Simulation summary

HSE06 run on ordered Mg0.25Cd0.75S0.75Te0.25 (No. 8), neutral Cd-site vacancy (site 4 of 6), 32-atom cell, from the pure elements (remark: doubtful: it includes the strain energy of another functional's geometry) finished: energy of formation = 2.59 eV
HSE06 run on MgZnO2 (P63mc), neutral O vacancy (next to 1 Mg and 3 Zn), 32-atom cell, from the pure elements (remark: doubtful: it includes the strain energy of another functional's geometry) finished: energy of formation = 4.55 eV
PBEsol run on barium hafnium oxide (Ba6HfO8) (No. 225), neutral Ba-site vacancy, 30-atom cell, from the pure elements finished: energy of formation = 6.82 eV
r2SCAN run on Hf5C3Si2 (C2/m), neutral Si vacancy, 30-atom cell, from the pure elements finished: energy of formation = 2.17 eV
r2SCAN+SOC run on intermetallic YZrZn4 (No. 216), neutral Zr-site vacancy, 24-atom cell, from the pure elements finished: energy of formation = 0.74 eV
PBEsol run on Mg3Y4Ru2 (P2/m), neutral Ru-on-Mg antisite (10-fold site), 36-atom cell, from the pure elements finished: energy of formation = 0.41 eV
HSE06+D3(BJ) run on Hf3S4Se4Ta (No. 8), neutral Se-on-S antisite defect (site 2 of 4), 24-atom cell, from the pure elements (remark: doubtful: it includes the strain energy of another functional's geometry) finished: energy of formation = 0.53 eV
HSE06 run on Hf2Cu2Ga (P4/mbm), neutral Cu vacancy, 30-atom cell, from the pure elements (remark: doubtful: it includes the strain energy of another functional's geometry) finished: energy of formation = 1.11 eV
SevenNet-l3i5 (machine-learned potential) run on CuSnSb (P3m1), neutral Sn interstitial, 27-atom cell, from the pure elements finished: energy of formation = -0.35 eV
PBEsol run on intermetallic Ca4Pt3 (No. 166), neutral native Pt interstitial, 28-atom cell, Pt-rich finished: energy of formation = -0.94 eV
PBEsol run on V2Cr3 (I4/mmm), neutral Cr-on-V antisite, 25-atom cell, V-rich finished: energy of formation = 0.28 eV
PET-OMAD-S (machine-learned potential) run on ordered Sn0.5Si3.5C (No. 8), neutral Si-site vacancy (site 2 of 7), 30-atom cell, from the pure elements finished: energy of formation = 2.08 eV
r2SCAN run on intermetallic TiNbCo4 (No. 12), neutral Nb-site vacancy, 36-atom cell, from the pure elements (remark: doubtful: it includes the strain energy of another functional's geometry) finished: energy of formation = 2.21 eV
HSE06 run on ordered In0.375Al0.625P0.125As0.875 (No. 6), neutral As-site vacancy (site 2 of 7), 32-atom cell, from the pure elements (remark: doubtful: it includes the strain energy of another functional's geometry) finished: energy of formation = 3.67 eV
PET-OMAD-S (machine-learned potential) run on ordered ZrTa0.5Nb0.5Te4 (No. 164), neutral Zr-site vacancy, 36-atom cell, from the pure elements (remark: doubtful: it includes the strain energy of another functional's geometry) finished: energy of formation = 4.53 eV
HSE06 run on Pd5AuIn2 (I4/mmm), neutral Pd vacancy (next to 4 In and 8 Pd), 32-atom cell, from the pure elements (remark: doubtful: it includes the strain energy of another functional's geometry) finished: energy of formation = 1.46 eV
optB88-vdW run on BaRh2Si9 (P-1), neutral Rh vacancy (site 1 of 2), 48-atom cell, from the pure elements (remark: doubtful: it includes the strain energy of another functional's geometry) finished: energy of formation = 3.85 eV
r2SCAN run on Lu2ScAlO6 (R3), neutral O interstitial, 40-atom cell, from the pure elements finished: energy of formation = 0.58 eV
HSE06 run on intermetallic Zr4NbZn5 (No. 123), neutral Zn-site vacancy (site 3 of 3), 40-atom cell, from the pure elements (remark: doubtful: it includes the strain energy of another functional's geometry) finished: energy of formation = 1.98 eV
r2SCAN run on Hf2S5TaTe (No. 156), neutral Hf-on-Ta antisite defect, 36-atom cell, from the pure elements (remark: doubtful: it includes the strain energy of another functional's geometry) finished: energy of formation = -1.99 eV
PBEsol run on ordered In0.75Al0.25P0.5Sb0.5 (No. 38), neutral P-on-Sb antisite defect (next to 4 In), 32-atom cell, from the pure elements finished: energy of formation = -0.59 eV
AM05 run on RbKBrI (P4/mmm), neutral Rb vacancy, 32-atom cell, from the pure elements (remark: doubtful: it includes the strain energy of another functional's geometry) finished: energy of formation = 4.70 eV
LDA run on platinum palladium nickel silicide (PtPdNi2Si2) (No. 99), neutral Pd-on-Si antisite defect (next to 4 Ni, 4 Pd and 1 Pt), 24-atom cell, from the pure elements (remark: doubtful: it includes the strain energy of another functional's geometry) finished: energy of formation = 2.98 eV
MACE-MPA-0 (machine-learned potential) run on intermetallic CoPtZn2 (No. 123), neutral Zn-on-Co antisite defect, 32-atom cell, from the pure elements finished: energy of formation = -0.53 eV
HSE06 run on ZrTi3Pt4Si4 (Pm), neutral Ti vacancy (site 2 of 3), 24-atom cell, from the pure elements (remark: doubtful: it includes the strain energy of another functional's geometry) finished: energy of formation = 3.46 eV
MACE-MPA-0 (machine-learned potential) run on tantalum cobalt aluminum antimonide (Ta2Co2AlSb) (No. 122), neutral Co-site vacancy, 24-atom cell, from the pure elements finished: energy of formation = 1.83 eV
TM run on NbCo4Ag (F-43m), neutral H interstitial, 24-atom cell, from the pure elements (remark: doubtful: it includes the strain energy of another functional's geometry) finished: energy of formation = 0.32 eV
PBEsol run on InSbSe3, neutral Se-site vacancy (next to 1 In and 2 Sb) in a sheet, 20-atom cell, from the pure elements (remark: doubtful) finished: energy of formation = 1.51 eV
PBEsol run on Rb2PbTe2 (Ibam), neutral Te vacancy, 30-atom cell, from the pure elements finished: energy of formation = 1.92 eV
r2SCAN run on GeIn2STe2 (No. 156), neutral Te-site vacancy (next to 6 In), 24-atom cell, from the pure elements finished: energy of formation = 0.95 eV
PET-OMat-S (machine-learned potential) run on ordered Ga0.125Al0.875P (No. 111), neutral Al-site vacancy (site 3 of 4), 64-atom cell, from the pure elements finished: energy of formation = 5.04 eV
PET-OMat-S (machine-learned potential) run on SrClBr (P4/nmm), neutral Cl vacancy, 24-atom cell, from the pure elements finished: energy of formation = 4.51 eV